DFT results

r²SCAN gives the (11-20) surface of ordered ScSe0.5S0.5 [P63/mmc] (3.7 Å film) a surface formation energy of 0.8 J/m2. PET-MAD-S 1.6 (machine-learned potential) predicts that the (11-20) surface of ordered In0.5Al1.5NP [P3m1] (8.8 Å film) has a surface formation energy of 0.2 J/m2. r²SCAN predicts that the (100) surface of ScFe4P2 [P42/mnm] (10.2 Å film) (remark: doubtful: it includes the strain energy of another functional's geometry) has a surface formation energy of 2.1 J/m2. HSE06 gives the (11-20) surface of HfPo [P63/mmc] (9.3 Å film) (remark: doubtful: it includes the strain energy of another functional's geometry) a surface formation energy of 0.7 J/m2. PBEsol predicts that the (100) surface of Ca3Pt2Au [Cmmm] (9.8 Å film) has a surface formation energy of 0.7 J/m2. GAM gives the (001) surface of HfZr2 [Cmcm] (5.1 Å film) (remark: doubtful: it includes the strain energy of another functional's geometry) a surface formation energy of 2.0 J/m2. PBEsol+D3 gives the (10-10) surface of Cs2InBiI6 [R-3] (10.2 Å film) (remark: doubtful: it includes the strain energy of another functional's geometry) a surface formation energy of 0.2 J/m2. PBEsol gives the (101) surface of Nb4Ru5Zn [P4/mmm] (12.3 Å film) a surface formation energy of 2.8 J/m2.